Within HSE06+D3(BJ), C10H16N2O2 in P-1 (at 0.5 GPa) is found to have a theoretical bandgap of 4.17 eV. chromium diboride in #166 ((10-10)-plane biaxial strain: -2.4%) was studied in PBEsol+DMFT, where its largest long-lived d-shell local moment in the paramagnetic state equals 0.156 μ_B, its largest equal-time local magnetic moment of any d shell equals 1.838 μ_B and its quasiparticle mass enhancement equals 1.196. VCr5RhNi in #25 was studied in PET-OMat-S (machine-learned potential), where its Voigt–Reuss–Hill shear modulus equals 87.43 GPa, its Hill-averaged Young's modulus equals 230.5 GPa, its Poisson's ratio (Hill) equals 0.318, its longitudinal wave velocity of the polycrystalline aggregate equals 6.357 km/s, its transverse elastic wave velocity in the polycrystal equals 3.283 km/s and its Θ_D (elastic) equals 476.8 K. RuMo2SiN2 in #99 was studied in TM, where its V/N equals 11.3 Å^3/atom. Within DFT-LDA, Ga6PAs5 in #5 (ε_[100] = +1%, uniaxial) is found to have a theoretical bandgap of 0.33 eV. Zr3Ni4 in #139 was studied in MACE-MPA-0 (machine-learned potential) (remark: without LO-TO splitting), where its top zone-centre optical mode equals 178 cm⁻¹. Within r2SCAN meta-GGA, Pd4InSn2Sb in #25 is found to have a Θ_D (elastic) of 209.1 K. chromium in #223 was studied in DFT-LDA, where its density of states N(E) averaged over approximately E_F ± 0.2 eV equals 0.646 states/eV per atom.